| Formula | System | Functional | Fraction of electron scattering due to polar phonons in the pure crystal at room temperature [%] | Polar optical phonon scattering rate of electrons in the pure crystal at room temperature [per ps] | Electrical conductivity σ calculated with AMSET for 10¹⁹ cm⁻³ electron doping at room temperature [S/cm] | CBM deformation potential E_def [eV] | ε∞ (AMSET input) | Effective polar-optical-phonon (POP) energy [meV] |
|---|---|---|---|---|---|---|---|---|
| cubic perovskite KTaO3 | temperature: 300, carriers: electrons, doping: 19 | r²SCAN | 98 | 27.7 | 372 | 0.9 | 4.9 | 77 |